{"formula": "bare Ir(111)", "case": "surface Ir atom (bonded to 9 Ir, and to N of the adsorbate; 0.1 Å above the adsorbate-free surface's top heavy atom) beside reacted SiH2(NEt2)2 (split into C8H20N2Si (on Ir) and 2 × H (on Ir)), coverage 0.63 per nm²", "xc": "r2SCAN ΔSCF on r2SCAN+rVV10 geometries", "remark": "its lab check passed, but had no case like this; other products may be lower", "binding energy of the Ir 4f7/2 photoemission line (zero at the Fermi level, calibrated using one measured line) [eV]": 60.65, "Ir 4f7/2 chemical shift referenced to the substrate's own Ir 4f7/2 line [eV]": -0.16, "Ir 4f7/2 CLS in the initial-state approximation, relative to the substrate peak [eV]": -0.25, "final-state (screening) contribution to the Ir 4f7/2 binding energy shift from the substrate line [eV]": 0.09}